MnPt7 in I4/mmm, no. 139 by LDA (VWN) -> net spin moment 0.53 μ_B/atom
Nb3GaC2 in P63/mmc, no. 194 by DFT-r2SCAN -> formation energy per atom -0.69 eV atom⁻¹
C7H7NO2Te4 in P21/c, no. 14 by rMS-RPBEl -> direction-averaged hole mass mh (harmonic mean) 1.431 m_0
Mn2Ir2Co2GaSi in P-4m2, no. 115 by DFT-r2SCAN -> net spin moment 1.14 μ_B/atom